## initially bare Ni(111), after adsorbing 1.6 H per nm², removal of one surface atom as Ni(g), 0.62 nm² cell
rev-vdW-DF2//r2SCAN+rVV10 results
remark: not checked against measurements; an upper bound; its electronic state is in doubt
ΔE_rem (minimum over sites found, any ligands supplied by the surface): 6.05 eV

## (101)-oriented α-cristobalite SiO2 whose surface, originally holding 4.9 F/nm², has lost 1.8 O/nm² and gained 2 F for every O lost, removal of one surface atom as SiF4(g), lateral cell area of 1.63 nm²
HSE06//r2SCAN+rVV10 results
remark: not checked against measurements; an upper bound
ΔE_rem (minimum over sites found, any ligands supplied by the surface): 2.03 eV

## β-Si3N4(0001) with 6.0 NH2 per nm² and 6.0 NH per nm², after exchanging 6.0 NH2 per nm² for Cl, removal of one surface atom as SiCl4(g), lateral cell area of 1.50 nm²
RPBE//r2SCAN+rVV10 results
remark: not checked against measurements; an upper bound
ΔE_rem (minimum over sites found, any ligands supplied by the surface): 5.52 eV

## HF/α-Al2O3(0001) adsorption system (10.2 molecules nm⁻², initially clean surface), removal of one surface atom as AlF3(g), lateral cell area of 1.37 nm²
rev-vdW-DF2//r2SCAN+rVV10 results
remark: not checked against measurements; a rebuilt layer, which a real surface needn't reach; an upper bound
ΔE_rem (minimum over sites found, any ligands supplied by the surface): 3.20 eV

## initially clean Ge(100)-p(2×2) with buckled dimers after adsorption of 12.5 H atoms per nm², removal of one surface atom as GeH4(g), lateral cell area of 1.28 nm²
HSE06//r2SCAN+rVV10 results
remark: not checked against measurements; a rebuilt layer, which a real surface needn't reach; an upper bound
ΔE_rem (minimum over sites found, any ligands supplied by the surface): 0.95 eV

## initially clean RuAl(110) after adsorption of 23.9 O atoms per nm², removal of one surface atom as RuO4(g), lateral cell area of 1.00 nm²
RPBE//r2SCAN+rVV10 results
remark: not checked against measurements; a rebuilt layer, which a real surface needn't reach; an upper bound; r2SCAN+rVV10's magnetism here may be an artefact
ΔE_rem (minimum over sites found, any ligands supplied by the surface): 10.10 eV

## initially clean Rh(100) after adsorption of 27.9 O atoms per nm², removal of one surface atom as Rh(g), lateral cell area of 1.15 nm²
rev-vdW-DF2//r2SCAN+rVV10 results
remark: not checked against measurements; a rebuilt layer, which a real surface needn't reach; an upper bound; its electronic state is in doubt
ΔE_rem (minimum over sites found, any ligands supplied by the surface): 7.19 eV

## initially clean Al(100) after adsorption of 3.1 F atoms per nm², removal of one surface atom as AlF3(g), lateral cell area of 1.27 nm²
rev-vdW-DF2//r2SCAN+rVV10 results
remark: not checked against measurements; a rebuilt layer, which a real surface needn't reach; an upper bound
ΔE_rem (minimum over sites found, any ligands supplied by the surface): 2.04 eV

## OH/4H-SiC(0001) (one adsorbate on each top Si) after OH → Cl substitution at 6.1 nm⁻², removal of one surface atom as SiCl(g), lateral cell area of 0.98 nm²
HSE06//r2SCAN+rVV10 results
remark: not checked against measurements; an upper bound; on the hexagonally stacked one of this polytype's two terraces; the starting surface has a lower form
ΔE_rem (minimum over sites found, any ligands supplied by the surface): 8.55 eV

## initially bare InP(110), after adsorbing 8.2 Cl per nm², removal of one surface atom as PCl3(g), 1.47 nm² cell
HSE06//r2SCAN+rVV10 results
remark: not checked against measurements; a rebuilt layer, which a real surface needn't reach; an upper bound
ΔE_rem (minimum over sites found, any ligands supplied by the surface): 1.62 eV

## initially clean GaAs(110) after adsorption of 3.0 Cl atoms per nm², removal of one surface atom as AsCl3(g), lateral cell area of 1.35 nm²
r2SCAN+rVV10 results
remark: not checked against measurements; a rebuilt layer, which a real surface needn't reach; an upper bound
ΔE_rem (minimum over sites found, any ligands supplied by the surface): 5.35 eV

## diamond (100) surface, initially bare with (2×1) symmetric dimers, with 2.0 × 10¹⁴ H atoms/cm² adsorbed, removal of one surface atom as CH(g), lateral cell area of 1.01 nm²
rev-vdW-DF2//r2SCAN+rVV10 results
remark: not checked against measurements; an upper bound; its electronic state is in doubt; r2SCAN+rVV10's magnetism here may be an artefact
ΔE_rem (minimum over sites found, any ligands supplied by the surface): 10.50 eV